DFT results

Al7P6As in Cm, neutral Al vacancy (site 4 of 7), 42-atom cell, from the pure elements
functional: WC
remark: doubtful: it includes the strain energy of another functional's geometry
energy of formation: 4.85 eV

Cs<sub>4</sub>Au<sub>6</sub>S<sub>5</sub> in #157, neutral Cs vacancy (13-fold site), vs. pure elements, 30 atoms/cell
functional: PET-OMat-S (machine-learned potential)
energy of formation: 2.53 eV

Hf2ZrTiO8 in C2/m, neutral Hf vacancy, 36-atom cell, from the pure elements
functional: PET-OMat-S+D3(BJ) (machine-learned potential)
energy of formation: 16.99 eV

GeSe<sub>2</sub>, neutral Se vacancy in a sheet, 36-atom simulation cell, Ge-rich chemical potentials
functional: SevenNet-l3i5 (machine-learned potential)
energy of formation: -0.19 eV

Nb2InC MAX phase in P63/mmc, neutral Nb vacancy, 32-atom cell, from the pure elements
functional: PET-MAD-S 1.6 (machine-learned potential)
energy of formation: 2.81 eV

MgCd2Zn3O6 in P3m1, neutral Zn interstitial, 36-atom cell, from the pure elements
functional: PBE+D4
remark: doubtful: it includes the strain energy of another functional's geometry
energy of formation: 1.47 eV

ZB GaAs, neutral As vacancy, 32-atom simulation cell, Ga-rich chemical potentials
functional: DFT (PBEsol)
energy of formation: 2.68 eV

Hg<sub>4</sub>ZnTe<sub>5</sub> in #8, neutral Te vacancy (site 4 of 5), vs. pure elements, 30 atoms/cell
functional: DFT (PBEsol)
remark: doubtful
energy of formation: 1.94 eV

GaAlAsSb in #156, neutral As-on-Sb antisite, vs. pure elements, 36 atoms/cell
functional: PBE+D3(BJ)
remark: doubtful: it includes the strain energy of another functional's geometry
energy of formation: -0.54 eV

GeBi<sub>2</sub>Sb<sub>2</sub>Te<sub>7</sub> in #156, neutral Sb-on-Ge antisite, vs. pure elements, 48 atoms/cell
functional: rVV10
energy of formation: 0.51 eV

W4SeS7 in Cm, neutral S vacancy (site 5 of 7), 24-atom cell, from the pure elements
functional: r2SCAN+rVV10
remark: doubtful: it includes the strain energy of another functional's geometry
energy of formation: 3.50 eV

layered Li<sub>2</sub>MnO<sub>3</sub> in #12, neutral Li vacancy (site 1 of 3), vs. pure elements, 36 atoms/cell
functional: r2SCAN meta-GGA
remark: doubtful: it includes the strain energy of another functional's geometry
energy of formation: 4.99 eV

zinc blende SiGe in #216, neutral interstitial H atom, 54-atom simulation cell, Ge-rich chemical potentials
functional: PET-OMat-S (machine-learned potential)
energy of formation: 1.18 eV

TiMo<sub>3</sub>S<sub>8</sub> in #187, neutral Mo vacancy (site 1 of 2), vs. pure elements, 36 atoms/cell
functional: DFT-LDA
remark: doubtful: it includes the strain energy of another functional's geometry
energy of formation: 7.12 eV

AlNbCSi in #160, neutral Si-on-Al antisite, vs. pure elements, 28 atoms/cell
functional: DFT-LDA
remark: doubtful: it includes the strain energy of another functional's geometry
energy of formation: 0.42 eV

Si<sub>5</sub>C in #12, neutral Si vacancy (site 3 of 5), 24-atom simulation cell, C-rich chemical potentials
functional: MACE-MPA-0 (machine-learned potential)
energy of formation: 1.85 eV

Cu<sub>3</sub>TeS<sub>3</sub>Cl in #160, neutral Cu vacancy, vs. pure elements, 32 atoms/cell
functional: optB88-vdW
remark: doubtful: it includes the strain energy of another functional's geometry
energy of formation: 0.53 eV

InAl<sub>3</sub>N<sub>3</sub>P in #8, neutral N interstitial, vs. pure elements, 24 atoms/cell
functional: r2SCAN meta-GGA
remark: doubtful: it includes the strain energy of another functional's geometry
energy of formation: 1.23 eV

Sn2S3Se in P3m1, neutral Se-on-Sn antisite (next to 3 S and 3 Se), 24-atom cell, from the pure elements
functional: r2SCAN+D3(BJ)
remark: doubtful: it includes the strain energy of another functional's geometry
energy of formation: 2.24 eV

MgLiN in #44, neutral interstitial H atom, in-plane strain: -2.4% biaxial, plane: (110), cell size: 24 atoms, μ<sub>i</sub> = μ<sub>i</sub>(pure element)
functional: DFT (PBE)
energy of formation: 1.80 eV

RhCoAl<sub>2</sub> in #123, neutral Rh-on-Co antisite, vs. pure elements, 32 atoms/cell
functional: MACE-MPA-0 (machine-learned potential)
energy of formation: -0.96 eV

TaWMo<sub>2</sub>N<sub>4</sub> in #156, neutral interstitial C atom, vs. pure elements, 32 atoms/cell
functional: DFT-LDA
remark: doubtful: it includes the strain energy of another functional's geometry
energy of formation: 4.11 eV

Cd<sub>3</sub>HgTe<sub>4</sub> in #6, neutral Hg vacancy, vs. pure elements, 32 atoms/cell
functional: DFT (PBEsol)
energy of formation: 1.87 eV

Sc2Au2SnGe in P-4m2, neutral Sn interstitial, 24-atom cell, from the pure elements
functional: r2SCAN+D3(BJ)
energy of formation: 2.48 eV